Crystal	Space group	Case	Method	Remark	Result
gas-phase reaction GeMe3(OiPr) → GeMe2(OiPr) + Me	-	-	ωB97M(2)//PBE0-D3(BJ)	-	reaction enthalpy for bond cleavage at 298 K 340.2 kJ/mol
Al in place of one Si atom 5.1 Å below the Si/Ti-terminated Ti5Si3(0001) surface	-	-	r2SCAN+rVV10 on rescaled rev-vdW-DF2 geometries	the same calculation in rev-vdW-DF2 missed its lab check on pure metals; the slab may have a lower magnetic state	E_sub (Al replacing Si, solid Al and Si as references) 1.36 eV
m-zirconia	-	point defect Cl_{O}, charge +2, spin 1/2, on the O site with 3 Zr at a mean 2.09 Å, about C1 symmetry, nucleus: Zr with 7 O at 2.06 to 2.30 Å and 1 Cl at 2.95 Å, 2.19 Å from the atom with the most spin	PBEsol on HSE06 geometries	this charge is never the stable one	CQ(⁹¹Zr) -30.1 MHz; net spin within the atom's Voronoi cell -0.007 electrons
wurtzite gallium nitride	#186	point defect Mn_{Ga}, charge +2, spin 1, about C3v symmetry, nucleus: Mn with 4 N at 1.81 Å, part of the defect and with the most spin	HSE06	-	net spin within the atom's Voronoi cell 2.256 electrons; atomic s spin population ρs (PAW sphere) 0.017 electrons; atomic p spin population ρp (PAW sphere) -0.010 electrons; d-orbital spin population in the atom's PAW sphere 2.220 electrons
monoclinic HfO2	P21/c	interstitial Ti, charge +3, spin 1/2, about C1 symmetry, nucleus: Hf with 7 O at 1.99 to 2.34 Å and 1 Ti at 2.57 Å, 2.57 Å from the atom with the most spin	PBEsol on HSE06 geometries	-	net spin within the atom's Voronoi cell 0.084 electrons
Cs₅Cd₂Tl₁₁	#38	r2SCAN-relaxed structure, a < c < b	r2SCAN + Boltzmann transport with a constant relaxation time	this method missed its lab check on Hall coefficients for a constant mean free path; so anisotropic that a polycrystal's value can lie far from the mean	ordinary RH (B ∥ a, B → 0, 295 K) 145 ×10⁻¹⁰ m³/C; low-field Hall coefficient R0 for H ∥ b at T = 295 K 33.2 ×10⁻¹⁰ m³/C; ordinary weak-field Hall coefficient at 295 K with the field along the c axis (negative for electron-like carriers) 29.5 ×10⁻¹⁰ m³/C; ordinary RH at 295 K (low-field limit, directional average, negative if electron-like) 69.1 ×10⁻¹⁰ m³/C
HfO₂ (polar orthorhombic Pca2₁) doped with Sr on 6.25% of the cation sublattice and charge-balanced by vacancies on 3.12% of O sites	-	(111) layer biaxially strained by 0%, one Hf₃₀Sr₂O₆₂ quasirandom cell, no configurational averaging	r2SCAN+rVV10	-	mean BEC of Sr 2.65 e; mean BEC of Hf 5.14 e; mean BEC of O -2.57 e
bare a-InGaZnO₄ surface	-	C atom (bonded to 2 F, and to O and Ga of the surface) of intact adsorbed CF2, θ = 0.86 nm⁻²	r2SCAN ΔSCF on r2SCAN+rVV10 geometries	not checked against measurements; one small patch, and a learned potential made the glass; at best metastable, as a reacted form is lower; a bond of the surface opens	C 1s core-level shift with respect to C bound to 2 F atoms in gaseous CF₂ -3.26 eV; C 1s XPS shift due to initial-state effects, relative to C with 2 bonded F neighbors in CF₂ vapor 0.05 eV; final-state relaxation contribution to the C 1s chemical shift from carbon bonded to 2 fluorine atoms in the free CF₂ molecule -3.31 eV